Computed values

1. IrKMnO$_{6}$ (P312, No. 149): r²SCAN d$_{NN}$(Mn–O) 1.87 Å, d$_{NN}$(Ir–O) 1.89 Å, d$_{NN}$(K–O) 2.74 Å
2. Au$_{2}$PdSn$_{4}$ (R$\bar{3}$m, No. 166): r²SCAN d$_{NN}$(Au–Sn) 2.75 Å, d$_{NN}$(Pd–Au) 2.76 Å, d$_{NN}$(Pd–Sn) 2.81 Å
3. B$_{3}$CoMoW$_{2}$ (Cmcm, No. 63): r²SCAN shortest B–B bond length 1.89 Å, d$_{NN}$(Co–B) 2.05 Å, d$_{NN}$(W–B) 2.31 Å, d$_{NN}$(Mo–B) 2.35 Å
4. Pt$_{2}$Rh$_{3}$Y$_{8}$ (Cmmm, No. 65): r²SCAN d$_{NN}$(Y–Rh) 2.93 Å, d$_{NN}$(Y–Pt) 2.96 Å